Simulation summary

With DD-RSH-CAM, we obtain for Al6PAs5 (C222) a computed max. energy gap near E_F of 2.180 eV and a computed E_LUMO − E_HOMO of 2.180 eV.
With DFT-LDA, we obtain for orthorhombic RbC (No. 62) a computed max. energy gap near E_F of 3.399 eV and a computed E_LUMO − E_HOMO of 3.399 eV.
With HSE06 hybrid DFT, we obtain for Ag on the Si site (AgSi) in post-perovskite MgSiO3 (site fraction 1/6) a computed max. energy gap near E_F of 4.125 eV and a computed E_LUMO − E_HOMO of 0.000 eV. Experiment gives undoped MgSiO3 (enstatite, Pbca) a band gap of 8.8 eV (300 K, normal-incidence specular reflectance).
Calculations on Lu on the Y site (LuY) (site 2 of 2) in rhombohedral Al2Sc2Y3N7 (No. 166) (site fraction 1/9) with r2SCAN meta-GGA yield a computed max. energy gap near E_F of 0.538 eV and a computed E_LUMO − E_HOMO of 0.538 eV.